{"compound": "Ni₂Se₃", "space_group": "R3̄c, No. 167", "method": "PBEsol+DMFT", "largest paramagnetic-state d-shell local moment at long times [μB]": 0.116, "largest instantaneous d-shell magnetic moment [μB]": 1.076, "quasiparticle mass renormalization": 1.246}
{"compound": "KH3Cu2P2O8F2", "space_group": "C2/m", "system": "neutral F interstitial, 36-atom cell", "method": "HSE", "remark": "doubtful", "calculated widest DOS gap near the Fermi level E_F [eV]": 1.903}
{"compound": "germanium ditelluride (GeTe₂)", "space_group": "I4̄2d, No. 122", "system": "(110) surface plane, 6.2 Å film", "method": "HSE12", "calculated electronic band gap [eV]": 0.0, "experiment": "GeTe2 (phase not stated): optical gap = 0.82 eV (film, annealed at 100 °C, partly crystallised, Tauc plot)"}
{"compound": "CdAs2", "space_group": "P41212", "system": "(001) surface, 5.1 Å film", "method": "HISS", "calculated smallest direct gap [eV]": 2.313}
{"compound": "NbPd₄", "space_group": "I4/m, No. 87", "method": "SevenNet-l3i5 (machine-learned potential)", "remark": "without LO-TO splitting", "highest Γ-point phonon frequency [cm-1]": 188}
{"compound": "CsClF2", "space_group": "Pnnm", "method": "SCAN+rVV10", "hole eff. mass (directional harmonic avg.) [m0]": 4.503}
{"compound": "Ti₄Ru₅Al", "space_group": "P4/mmm, No. 123", "system": "(101) surface plane, 8.9 Å film", "method": "HSE", "electronic DOS in a window of about ±0.2 eV centered on the Fermi energy [states/eV per atom]": 0.283}
{"compound": "CuMnGaSe₃", "space_group": "P1, No. 1", "method": "GGA-PBEsol", "net magnetic moment μ [Bohr magnetons per atom]": 0.8}
{"compound": "RuAl₂", "space_group": "I4/mmm, No. 139", "method": "mBEEF", "calculated electronic gap between occupied and empty levels [eV]": 0.000}
{"compound": "YCoGe", "space_group": "P4/nmm", "system": "neutral Ge vacancy, 24-atom cell, from the pure elements", "method": "r2SCAN+rVV10", "formation enthalpy [eV]": 3.5}
{"compound": "Ba₂SrCl₆", "space_group": "P6̄2m, No. 189", "system": "chlorine-site sulfur (S_Cl) (12-fold site), 8.33% S", "method": "HSE", "remark": "doubtful", "maximum atom-resolved spin moment [μB]": 0.785}
{"compound": "HgZnSe2", "space_group": "I-42d", "system": "(110) surface, 10.4 Å film", "method": "HSE", "calculated electronic band gap [eV]": 1.8}
{"compound": "ordered In₀.₈Ga₀.₂P₀.₄As₀.₆", "space_group": "C2, No. 5", "method": "HISS", "calculated smallest direct gap [eV]": 1.244, "hole eff. mass (directional harmonic avg.) [m0]": 0.165}
{"compound": "La₂Zr₂BiSb", "space_group": "Fmm2, No. 42", "method": "GGA-PBEsol", "K_0 [GPa]": 75}
{"compound": "Ba₄SrAu₂O₈", "space_group": "I4/mmm, No. 139", "method": "GGA-PBEsol", "calculated widest DOS gap near the Fermi level E_F [eV]": 1.194, "calculated electronic gap between occupied and empty levels [eV]": 1.194}
{"compound": "IrCo₂NiGa₄", "space_group": "R3̄m, No. 166", "method": "r2SCAN+rVV10", "net magnetic moment μ [Bohr magnetons per atom]": 0.3}
{"compound": "Nb₉Pd₂₅Ge₂", "space_group": "C2, No. 5", "system": "far pair", "method": "optB88-vdW", "electronic DOS in a window of about ±0.4 eV centered on the Fermi energy [states/eV per atom]": 0.613}
{"compound": "TiSn₃S₈", "space_group": "P3m1, No. 156", "system": "neutral missing sulfur atom (v_S) (site 1 of 8), 48-atom cell", "method": "r2SCAN+rVV10", "net spin magnetic moment per cell [μB]": 2, "maximum atom-resolved spin moment [μB]": 0.542}
{"compound": "ThTlTe₂Br", "space_group": "P2₁/m, No. 11", "method": "HSE", "calculated electronic band gap [eV]": 2.0}
{"compound": "ordered Mg₀.₂Zn₀.₈Se₀.₂Te₀.₁S₀.₇", "space_group": "Pm, No. 6", "method": "PBEsol+D3(BJ)", "electron effective mass m* [m0]": 0.16}
{"compound": "Au₈Ag₃Al₂", "space_group": "Cmmm, No. 65", "system": "(010) surface plane, 14.9 Å film", "method": "DFT-LDA", "remark": "doubtful", "WF [eV]": 4.4}
{"compound": "LuAuSi", "space_group": "P6̄m2, No. 187", "system": "silicon-site indium (In_Si), 1 in 8", "method": "GGA-PBEsol", "energy of substitution [eV]": 0.7}
{"compound": "Tl2TiCl2Br4", "space_group": "C2/m", "system": "(110) surface, 11.5 Å film", "method": "PET-MAD-S 1.6 (machine-learned potential)", "surface energy per unit area [J m⁻²]": 0.1}
{"compound": "Cu₂ZnAlSe₄", "space_group": "I4̄2m, No. 121", "method": "GAM", "electronic DOS in a window of about ±0.4 eV centered on the Fermi energy [states/eV per atom]": 0.509}
{"compound": "magnesium hafnate (MgHfO₃)", "space_group": "R3̄, No. 148", "system": "(101̄1) surface plane, 4.4 Å film", "method": "GGA-PBEsol", "surface energy per unit area [J m⁻²]": 0.9}
{"compound": "MgMnRhPt", "space_group": "F4̄3m, No. 216", "system": "(110) surface plane, 8.6 Å film", "method": "HSE", "net magnetic moment μ [Bohr magnetons per atom]": 1.2}
{"compound": "Sr₂RuGa", "space_group": "R3m, No. 160", "method": "r2SCAN+D3(BJ)-ATM", "formation energy per atom [eV atom⁻¹]": -0.2}
{"compound": "Ti₃Ir₂Pd", "space_group": "P4/mmm, No. 123", "method": "GGA-PBEsol", "electronic DOS in a window of about ±0.2 eV centered on the Fermi energy [states/eV per atom]": 1.097, "Hill-averaged shear modulus G_H [GPa]": 74.09, "E_VRH [GPa]": 199.5, "elastic stiffness constant C11 [GPa]": 327.7, "elastic stiffness constant C12 [GPa]": 149.1, "elastic stiffness constant C13 [GPa]": 172.3}
{"compound": "Au₃Ag₂Bi₃", "space_group": "P6₃/mcm, No. 193", "system": "neutral silver antisite on the gold site (Ag_Au), 32-atom cell, from the pure elements", "method": "r2SCAN-L", "remark": "doubtful: it includes the strain energy of another functional's geometry", "formation enthalpy [eV]": 0.2}
{"compound": "Mg₃Y₃Zn₂Al", "space_group": "P6̄2m, No. 189", "system": "(101̄0) surface plane, 19.7 Å film", "method": "DFT-LDA", "calculated electronic band gap [eV]": 0.0}
{"compound": "ordered TiPdAuIn₀.₅Al₀.₅", "space_group": "P4̄m2, No. 115", "system": "neutral gold antisite on the indium site (Au_In), 32-atom cell", "method": "DFT-LDA", "electronic DOS in a window of about ±0.4 eV centered on the Fermi energy [states/eV per atom]": 0.662}
{"compound": "Zr2Ni4GaSb", "space_group": "P-3m1", "system": "neutral Ga vacancy, 32-atom cell", "method": "r²SCAN", "electronic DOS in a window of about ±0.4 eV centered on the Fermi energy [states/eV per atom]": 0.577}